Computed values

AgAl3As2Te2 [P-4m2, no. 115], absolute temperature 300 K by r2SCAN+rVV10 => median free path (heat carriers) 16 nm, median speed (heat carriers) 1.7 km/s, median lifetime (heat carriers) 9.2 ps
ordered Mg0.75Hg0.25S [P-43m, no. 215], hole carriers by HSE06 with spin–orbit coupling => highest power factor over relaxation time (300 K) 27 ×10¹⁰ W/(m K² s), highest power factor over relaxation time (600 K) 64 ×10¹⁰ W/(m K² s), highest power factor over relaxation time (900 K) 81 ×10¹⁰ W/(m K² s)
Cu2MgSiTeSe3 [Cm, no. 8] by r2SCAN (remark: signs depend on the cell's orientation) => piezoelectric strain coefficient (d11) 0.1 pC/N, piezoelectric strain coefficient (d12) 0.4 pC/N, piezoelectric strain coefficient (d13) -1.0 pC/N, piezoelectric strain coefficient (d15) 3.2 pC/N, piezoelectric strain coefficient (d24) -1.3 pC/N, piezoelectric strain coefficient (d26) -1.7 pC/N
Mg3TeO6 [R-3], holes by r2SCAN with spin–orbit coupling (remark: The holes are so heavy that they may hop rather than move in bands, which the calculation assumes) => Seebeck coefficient at 900 K (doping 1e+18 per cm³) 849 μV/K, Seebeck coefficient at 900 K (doping 1e+19 per cm³) 651 μV/K, Seebeck coefficient at 900 K (doping 1e+20 per cm³) 452 μV/K, Seebeck coefficient at 900 K (doping 1e+21 per cm³) 253 μV/K
LaAuO [P4/nmm], holes by HSE06 with spin–orbit coupling => highest power factor over relaxation time (300 K) 12 ×10¹⁰ W/(m K² s), highest power factor over relaxation time (600 K) 41 ×10¹⁰ W/(m K² s), highest power factor over relaxation time (900 K) 77 ×10¹⁰ W/(m K² s)
Cs2PtCl4 [P4/mmm, no. 123] by r2SCAN+rVV10 and r2SCAN => strongest infrared line 306 cm-1, strongest infrared line's intensity 160 km/mol, total infrared intensity 328 km/mol, highest polar longitudinal frequency 316 cm-1
Cu2MoSe4 [I-42m, no. 121] by r2SCAN+rVV10 => mean phonon frequency (Cu) 152 cm-1, mean phonon frequency (Mo) 241 cm-1, mean phonon frequency (Se) 158 cm-1
MgTiNi2Bi2 [I-42d], at 300 K by r2SCAN => lattice thermal conductivity within one 100 nm grain (a) 4.2 W/(m K), lattice thermal conductivity within one 100 nm grain (b) 4.2 W/(m K), lattice thermal conductivity within one 100 nm grain (c) 3.9 W/(m K)
marcasite-type RuAs2 [Pnnm, no. 58], hole carriers by r2SCAN with spin–orbit coupling (remark: The undoped crystal's own electrons and holes change the coefficient by 10 μV/K or more up to 10¹⁸ per cm³ at 600 K and up to 10²⁰ at 900 K, and the second set's often at heavier doping and lower temperature too. Those values hang on the gap, and on giving electrons and holes the same relaxation time. r2SCAN usually makes a gap too narrow. HSE06 gives these bands a gap of 0.97 eV) => Seebeck coefficient at 600 K (doping 1e+18 per cm³) 464 μV/K, Seebeck coefficient at 600 K (doping 1e+19 per cm³) 518 μV/K, Seebeck coefficient at 600 K (doping 1e+20 per cm³) 332 μV/K, Seebeck coefficient at 600 K (doping 1e+21 per cm³) 170 μV/K
CsCrCl3 [C2/c, no. 15], Cs 3d5/2 core level by HSE06 => binding energy from the valence band top 719.90 eV
CaLaON [P4/mmm, no. 123], n-type carriers by r2SCAN with spin–orbit coupling (remark: The undoped crystal's own electrons and holes change the coefficient by 10 μV/K or more up to 10¹⁹ per cm³ at 600 K and up to 10¹⁹ at 900 K, and the second set's often at heavier doping and lower temperature too. Those values hang on the gap, and on giving electrons and holes the same relaxation time. r2SCAN usually makes a gap too narrow. HSE06 gives these bands a gap of 0.90 eV) => highest power factor over relaxation time (300 K) 6.3 ×10¹⁰ W/(m K² s), highest power factor over relaxation time (600 K) 22 ×10¹⁰ W/(m K² s), highest power factor over relaxation time (900 K) 45 ×10¹⁰ W/(m K² s)
Fr2Ag2ZrSe4 [C222], at 300 K by r2SCAN+rVV10 => frequency below which heat is carried (50%) 25 cm-1, frequency below which heat is carried (90%) 78 cm-1
Sr2Bi2O2Se3 [C2/m], at 600 K by r2SCAN => lattice thermal conductivity (a) 0.52 W/(m K), lattice thermal conductivity (b) 1.3 W/(m K), lattice thermal conductivity (c) 0.47 W/(m K)
Ba2ZnAsN [P21/m, no. 11] by r2SCAN+rVV10 => rms displacement along one axis at 298 K (Ba) 0.101 Å, rms displacement along one axis at 298 K (Zn) 0.100 Å, rms displacement along one axis at 298 K (As) 0.102 Å, rms displacement along one axis at 298 K (N) 0.111 Å
Ag2MnSnSe4 [Pmn21, no. 31], absolute temperature 300 K by r2SCAN+rVV10 => lattice thermal conductivity 0.50 W/(m K), isotopically pure lattice thermal conductivity 0.50 W/(m K), lattice thermal conductivity in 100 nm grains 0.44 W/(m K), lattice thermal diffusivity 0.34 mm²/s, isochoric heat capacity 1.50 MJ/(m³ K), heat capacity weighted anharmonic linewidth percent of frequency 7.2
Sr2GeO4 [I4/mmm], at 300 K by r2SCAN => cubic forces at classical thermal displacements percent of harmonic 14, four phonon percent of heat carrying phonons scattering 5, tunnelling percent of conductivity 3